Relaxed structures from a DFT study of IrSi (Pnma); MnP-type structure, axes b < a < c, in shear on (101) along [010]

They can include metastable forms, forms that only their symmetry keeps from distorting, and reference structures, such as a clean host or a free molecule. Many lattices were held, and may come from another functional.

The crystal (IrSi), relaxed in r2SCAN with its shear strain held at 1.4% and its other strains free:
{"group": "P-1", "cell": {"a": 3.25, "b": 5.542, "c": 6.272, "alpha": 89.98, "beta": 89.54, "gamma": 89.34}, "sites": [["Ir", "2i", 0.2482, 0.5014, 0.2946], ["Ir", "2i", 0.2497, 0.0014, 0.2054], ["Si", "2i", 0.2475, 0.6815, 0.937], ["Si", "2i", 0.2504, 0.1815, 0.563]]}

The crystal (IrSi), relaxed in r2SCAN with its shear strain held at 3.5% and its other strains free:
{"group": "P-1", "cell": {"a": 3.248, "b": 5.547, "c": 6.277, "alpha": 89.91, "beta": 88.87, "gamma": 88.33}, "sites": [["Ir", "2i", 0.2457, 0.5005, 0.2944], ["Ir", "2i", 0.2488, 0.0006, 0.2055], ["Si", "2i", 0.2435, 0.6815, 0.9373], ["Si", "2i", 0.2508, 0.1812, 0.5627]]}

The crystal (IrSi), relaxed in r2SCAN with its shear strain held at 7% and its other strains free:
{"group": "P-1", "cell": {"a": 3.241, "b": 5.564, "c": 6.297, "alpha": 89.66, "beta": 87.84, "gamma": 86.58}, "sites": [["Ir", "2i", 0.2396, 0.4972, 0.2937], ["Ir", "2i", 0.2474, 0.9975, 0.2057], ["Si", "2i", 0.2374, 0.6814, 0.9383], ["Si", "2i", 0.2497, 0.1802, 0.5615]]}

The crystal (IrSi), relaxed in r2SCAN with its shear strain held at 10.5% and its other strains free:
{"group": "P-1", "cell": {"a": 3.23, "b": 5.596, "c": 6.334, "alpha": 89.19, "beta": 87.0, "gamma": 84.69}, "sites": [["Ir", "2i", 0.2292, 0.4914, 0.2922], ["Ir", "2i", 0.2466, 0.9923, 0.2058], ["Si", "2i", 0.233, 0.6813, 0.9397], ["Si", "2i", 0.2437, 0.178, 0.5591]]}

The crystal (IrSi), relaxed in r2SCAN with its shear strain held at 14% and its other strains free:
{"group": "P-1", "cell": {"a": 3.227, "b": 5.633, "c": 6.372, "alpha": 88.6, "beta": 86.29, "gamma": 82.72}, "sites": [["Ir", "2i", 0.2167, 0.485, 0.29], ["Ir", "2i", 0.2474, 0.986, 0.2059], ["Si", "2i", 0.229, 0.6811, 0.9407], ["Si", "2i", 0.2339, 0.1751, 0.5562]]}

The crystal (IrSi), relaxed in r2SCAN with its shear strain held at 21% and its other strains free:
{"group": "P-1", "cell": {"a": 3.316, "b": 5.683, "c": 6.369, "alpha": 87.45, "beta": 85.2, "gamma": 78.46}, "sites": [["Ir", "2i", 0.1974, 0.4776, 0.2853], ["Ir", "2i", 0.251, 0.9761, 0.2059], ["Si", "2i", 0.2143, 0.1671, 0.5531], ["Si", "2i", 0.2214, 0.679, 0.9381]]}

The crystal (IrSi), relaxed in r2SCAN with its shear strain held at 17.5% and its other strains free:
{"group": "P-1", "cell": {"a": 3.252, "b": 5.664, "c": 6.387, "alpha": 88.03, "beta": 85.66, "gamma": 80.69}, "sites": [["Ir", "2i", 0.2063, 0.4805, 0.2876], ["Ir", "2i", 0.2492, 0.9809, 0.2059], ["Si", "2i", 0.2237, 0.1717, 0.5541], ["Si", "2i", 0.2247, 0.6805, 0.9406]]}

The crystal (IrSi), relaxed in PBEsol with its shear strain held at 1.4% and its other strains free:
{"group": "P-1", "cell": {"a": 3.224, "b": 5.534, "c": 6.276, "alpha": 89.99, "beta": 89.5, "gamma": 89.37}, "sites": [["Ir", "2i", 0.2487, 0.5038, 0.2956], ["Ir", "2i", 0.2501, 0.0038, 0.2044], ["Si", "2i", 0.2473, 0.6825, 0.9377], ["Si", "2i", 0.2507, 0.1824, 0.5623]]}

The crystal (IrSi), relaxed in PBEsol with its shear strain held at 3.5% and its other strains free:
{"group": "P-1", "cell": {"a": 3.221, "b": 5.539, "c": 6.283, "alpha": 89.92, "beta": 88.78, "gamma": 88.41}, "sites": [["Ir", "2i", 0.2469, 0.503, 0.2954], ["Ir", "2i", 0.2502, 0.0031, 0.2045], ["Si", "2i", 0.2431, 0.6826, 0.9381], ["Si", "2i", 0.2515, 0.1823, 0.5619]]}

The crystal (IrSi), relaxed in PBEsol with its shear strain held at 7% and its other strains free:
{"group": "P-1", "cell": {"a": 3.205, "b": 5.557, "c": 6.312, "alpha": 89.66, "beta": 87.63, "gamma": 86.76}, "sites": [["Ir", "2i", 0.242, 0.5001, 0.2947], ["Ir", "2i", 0.2506, 0.0004, 0.2048], ["Si", "2i", 0.2366, 0.6829, 0.9395], ["Si", "2i", 0.2512, 0.1818, 0.5605]]}

The crystal (IrSi), relaxed in PBEsol with its shear strain held at 10.5% and its other strains free:
{"group": "P-1", "cell": {"a": 3.176, "b": 5.59, "c": 6.366, "alpha": 89.17, "beta": 86.66, "gamma": 85.01}, "sites": [["Ir", "2i", 0.2329, 0.4947, 0.2932], ["Ir", "2i", 0.2521, 0.9954, 0.2051], ["Si", "2i", 0.2314, 0.6836, 0.9417], ["Si", "2i", 0.2462, 0.1804, 0.5574]]}

The crystal (IrSi), relaxed in PBEsol with its shear strain held at 14% and its other strains free:
{"group": "P-1", "cell": {"a": 3.15, "b": 5.626, "c": 6.432, "alpha": 88.42, "beta": 85.78, "gamma": 83.22}, "sites": [["Ir", "2i", 0.2192, 0.4881, 0.2904], ["Ir", "2i", 0.2578, 0.9887, 0.2052], ["Si", "2i", 0.2273, 0.6847, 0.9433], ["Si", "2i", 0.2347, 0.178, 0.5534]]}

The crystal (IrSi), relaxed in PBEsol with its shear strain held at 17.5% and its other strains free:
{"group": "P-1", "cell": {"a": 3.114, "b": 5.65, "c": 6.529, "alpha": 87.34, "beta": 84.56, "gamma": 81.76}, "sites": [["Ir", "2i", 0.2044, 0.4844, 0.2862], ["Ir", "2i", 0.2754, 0.9835, 0.2056], ["Si", "2i", 0.2184, 0.1761, 0.5477], ["Si", "2i", 0.2235, 0.6884, 0.9447]]}

The crystal (IrSi), relaxed in PBEsol with its shear strain held at 21% and its other strains free:
{"group": "P-1", "cell": {"a": 3.032, "b": 5.64, "c": 6.721, "alpha": 85.82, "beta": 82.36, "gamma": 81.29}, "sites": [["Ir", "2i", 0.1827, 0.4874, 0.279], ["Ir", "2i", 0.3155, 0.9829, 0.2082], ["Si", "2i", 0.2021, 0.1781, 0.5385], ["Si", "2i", 0.215, 0.6978, 0.947]]}

The crystal (IrSi), relaxed in PBEsol with its shear strain held at 15.75% and its other strains free:
{"group": "P-1", "cell": {"a": 3.133, "b": 5.641, "c": 6.476, "alpha": 87.91, "beta": 85.21, "gamma": 82.45}, "sites": [["Ir", "2i", 0.2122, 0.4858, 0.2886], ["Ir", "2i", 0.2651, 0.9859, 0.2053], ["Si", "2i", 0.2254, 0.6863, 0.944], ["Si", "2i", 0.2271, 0.1769, 0.5508]]}

The crystal (IrSi), relaxed in RPBE with its shear strain held at 1.4% and its other strains free:
{"group": "P-1", "cell": {"a": 3.288, "b": 5.594, "c": 6.334, "alpha": 89.99, "beta": 89.54, "gamma": 89.34}, "sites": [["Ir", "2i", 0.2484, 0.5016, 0.2945], ["Ir", "2i", 0.2496, 0.0016, 0.2055], ["Si", "2i", 0.2473, 0.6819, 0.9369], ["Si", "2i", 0.2505, 0.1819, 0.5631]]}

The crystal (IrSi), relaxed in RPBE with its shear strain held at 3.5% and its other strains free:
{"group": "P-1", "cell": {"a": 3.285, "b": 5.599, "c": 6.34, "alpha": 89.91, "beta": 88.86, "gamma": 88.34}, "sites": [["Ir", "2i", 0.246, 0.5008, 0.2943], ["Ir", "2i", 0.2489, 0.0009, 0.2056], ["Si", "2i", 0.2433, 0.6819, 0.9373], ["Si", "2i", 0.251, 0.1816, 0.5628]]}

The crystal (IrSi), relaxed in RPBE with its shear strain held at 7% and its other strains free:
{"group": "P-1", "cell": {"a": 3.274, "b": 5.619, "c": 6.365, "alpha": 89.66, "beta": 87.82, "gamma": 86.6}, "sites": [["Ir", "2i", 0.2401, 0.4973, 0.2936], ["Ir", "2i", 0.2477, 0.9976, 0.2058], ["Si", "2i", 0.2371, 0.6819, 0.9385], ["Si", "2i", 0.2501, 0.1808, 0.5614]]}

The crystal (IrSi), relaxed in RPBE with its shear strain held at 10.5% and its other strains free:
{"group": "P-1", "cell": {"a": 3.254, "b": 5.653, "c": 6.408, "alpha": 89.2, "beta": 86.98, "gamma": 84.72}, "sites": [["Ir", "2i", 0.2298, 0.4915, 0.2921], ["Ir", "2i", 0.2473, 0.9923, 0.206], ["Si", "2i", 0.2325, 0.6819, 0.9404], ["Si", "2i", 0.244, 0.1788, 0.5587]]}

The crystal (IrSi), relaxed in RPBE with its shear strain held at 14% and its other strains free:
{"group": "P-1", "cell": {"a": 3.245, "b": 5.692, "c": 6.454, "alpha": 88.6, "beta": 86.24, "gamma": 82.79}, "sites": [["Ir", "2i", 0.2176, 0.4851, 0.2898], ["Ir", "2i", 0.249, 0.9859, 0.2061], ["Si", "2i", 0.2282, 0.682, 0.9416], ["Si", "2i", 0.2342, 0.1762, 0.5555]]}

The crystal (IrSi), relaxed in RPBE with its shear strain held at 17.5% and its other strains free:
{"group": "P-1", "cell": {"a": 3.251, "b": 5.725, "c": 6.489, "alpha": 87.94, "beta": 85.47, "gamma": 80.89}, "sites": [["Ir", "2i", 0.2066, 0.4807, 0.2873], ["Ir", "2i", 0.2534, 0.9808, 0.2061], ["Si", "2i", 0.2233, 0.1734, 0.5527], ["Si", "2i", 0.224, 0.6825, 0.942]]}

The crystal (IrSi), relaxed in RPBE with its shear strain held at 21% and its other strains free:
{"group": "P-1", "cell": {"a": 3.243, "b": 5.744, "c": 6.553, "alpha": 86.88, "beta": 84.45, "gamma": 79.24}, "sites": [["Ir", "2i", 0.1933, 0.4796, 0.2837], ["Ir", "2i", 0.2679, 0.9771, 0.2062], ["Si", "2i", 0.2082, 0.1709, 0.5477], ["Si", "2i", 0.222, 0.6853, 0.9416]]}

The crystal (IrSi), relaxed in RPBE with its shear strain held at 24.5% and its other strains free:
{"group": "P-1", "cell": {"a": 3.15, "b": 5.682, "c": 6.803, "alpha": 84.23, "beta": 81.67, "gamma": 79.25}, "sites": [["Ir", "2i", 0.1628, 0.4928, 0.2742], ["Ir", "2i", 0.3328, 0.982, 0.2098], ["Si", "2i", 0.1837, 0.173, 0.535], ["Si", "2i", 0.2181, 0.6992, 0.9403]]}

The crystal (IrSi), relaxed in RPBE with its shear strain held at 22.75% and its other strains free:
{"group": "P-1", "cell": {"a": 3.132, "b": 5.701, "c": 6.772, "alpha": 85.1, "beta": 82.28, "gamma": 80.02}, "sites": [["Ir", "2i", 0.1732, 0.4884, 0.2768], ["Ir", "2i", 0.3189, 0.9814, 0.2089], ["Si", "2i", 0.191, 0.1743, 0.5379], ["Si", "2i", 0.2199, 0.6974, 0.943]]}

The crystal (IrSi), relaxed in RPBE with its shear strain held at 21.88% and its other strains free:
{"group": "P-1", "cell": {"a": 3.135, "b": 5.706, "c": 6.746, "alpha": 85.48, "beta": 82.67, "gamma": 80.3}, "sites": [["Ir", "2i", 0.1781, 0.4867, 0.278], ["Ir", "2i", 0.3113, 0.9812, 0.2085], ["Si", "2i", 0.1946, 0.1744, 0.5395], ["Si", "2i", 0.2217, 0.696, 0.9434]]}

The crystal (IrSi), relaxed in RPBE with its shear strain held at 21.44% and its other strains free:
{"group": "P-1", "cell": {"a": 3.231, "b": 5.745, "c": 6.577, "alpha": 86.64, "beta": 84.17, "gamma": 79.17}, "sites": [["Ir", "2i", 0.191, 0.4799, 0.2829], ["Ir", "2i", 0.2727, 0.977, 0.2063], ["Si", "2i", 0.2053, 0.171, 0.5465], ["Si", "2i", 0.2218, 0.6866, 0.9419]]}

The crystal (IrSi), relaxed in RPBE with its shear strain held at 19.55% and its other strains free:
{"group": "P-1", "cell": {"a": 3.247, "b": 5.739, "c": 6.523, "alpha": 87.35, "beta": 84.9, "gamma": 79.9}, "sites": [["Ir", "2i", 0.1992, 0.4796, 0.2854], ["Ir", "2i", 0.2606, 0.9785, 0.2061], ["Si", "2i", 0.2148, 0.1718, 0.5499], ["Si", "2i", 0.2225, 0.6838, 0.9419]]}
